First-principles data

We ran r2SCAN on an ordered substitutional alloy with In occupying 1/16 of the Ge sites in germanium (space group Fd-3m, #227) (neutral Ge15In supercell, space group F-43m, uniaxial tension along [111], all other stress components relaxed) and found that its length of the most stretched Ge–Ge bond at 12.5% tensile strain is 2.771 Å, its length of the most stretched Ge–Ge bond at 15% tensile strain is 2.858 Å, its length of the most stretched Ge–Ge bond at 17.5% tensile strain is 2.970 Å and its length of the most stretched Ge–Ge bond at 20% tensile strain is 3.091 Å.